Calculated properties

formula; theory; result
(dimethylamino)(methyl)(2,2,2-trifluoroethoxy)borane at 375 °C; B3LYP-D3(BJ); "ETS on oxide 0.42 eV; ΔE of reaction on oxide -0.23 eV"
SiH2[N(CH3)2]2 at a temperature of 100 °C; B3LYP-D3(BJ); "ETS on oxide 0.18 eV; ΔE of reaction on oxide -0.69 eV"
GeCl₃(N(CC(F)(F)F)CC(F)(F)F) at 100 °C; PySCF (B3LYP, small basis); "ETS on oxide 0.70 eV; ΔE of reaction on oxide -0.44 eV; log₁₀ S (selectivity for oxide) -4.63"
GeHMe2(N1CCC1), 110 °C; PySCF (B3LYP, small basis); "ETS on oxide 0.23 eV; ΔE of reaction on oxide -0.42 eV; log₁₀ S (selectivity for oxide) 12.7; base-10 logarithm of the exposure in Pa·s needed to coat the hole 6.08"
BCl₂(OCH₂CF₃) reacting at 150°C; B3LYP-D3(BJ); "ETS on oxide 0.34 eV; ΔE of reaction on oxide -0.69 eV"
SiH2(CH3)[N(CH3)2] precursor at a process temperature of 300 °C; PySCF (B3LYP, small basis); "ETS on oxide 0.39 eV; ΔE of reaction on oxide -0.61 eV; log₁₀ S (selectivity for oxide) 7.61; base-10 logarithm of the exposure in Pa·s needed to coat the hole 5.47"
Ge(CH3)2(OCH3)2 (T = 430 °C); B3LYP-D3(BJ); "ETS on oxide 0.32 eV; ΔE of reaction on oxide -0.27 eV"
GeMe3(NiPr2), 120 °C; B3LYP-D3(BJ); "ETS on oxide 0.05 eV; ΔE of reaction on oxide -0.78 eV"